Formula; Case; Functional; Remark; Thermodynamic energy threshold E_thr at 0 K [eV]
the gas-phase dissociative electron attachment e⁻ + WO2(NMe2)2 → WO(NMe2)2⁻ + O; -; r²SCAN-D4//ωB97X-D3(BJ); not checked against measurements; 7.19
the gas-phase ion-pair formation e⁻ + CHF=CH → CHFC⁺ + H⁻ + e⁻; parent molecule: 2-fluorovinyl radical; ωB97M-V//ωB97X-D3(BJ); not checked against measurements; 14.13
reaction MoO2F(g) + e⁻ → MoOF(g) + O⁻(g); -; CCSD(T)//ωB97X-D3(BJ); "not checked against measurements; some of this molecule's thresholds have a large triples correction"; 4.94
F-atom loss on electron ionization of gaseous BHFCl (products: BHCl⁺ + F + 2 e⁻); -; ωB97M-V//ωB97X-D3(BJ); not checked against measurements; 14.70
ion-pair production in the gas phase (e + Al(NCO)2 → Al(NCO)⁺ + NCO⁻ + e); -; ωB97M-V//ωB97X-D3(BJ); not checked against measurements; 8.73
gas-phase dissociative ionization e⁻ + TiF4(py) → TiF3(py)⁺ + F + 2 e⁻; py: pyridine; r²SCAN-D4//ωB97X-D3(BJ); not checked against measurements; 11.95
gas-phase ion-pair formation e⁻ + SiMe3(acac) → SiMe2(acac)⁺ + CH3⁻ + e⁻; acac: acetylacetonato; B2GP-PLYP-D3(BJ)//ωB97X-D3(BJ); not checked against measurements; 7.24
reaction SnHBr(g) + e⁻ → SnH(g) + Br⁻(g); -; r²SCAN-D4//ωB97X-D3(BJ); not checked against measurements; 0.06